Q: What does optB86b-vdW give for the ZrS2/In2Te3 heterobilayer with polar α-In2Se3-type In2Te3 ((toward ZrS2) minus (away from ZrS2) polarization, 2×2 on √3×√3 rotated by 30°, polar layer strained to fit) (remark: not checked against measurements; rough, as the gap is nearly or fully closed; sensitive to the choice of valence shells)?
A: The change in areal energy density is -0.71 meV/Å^2.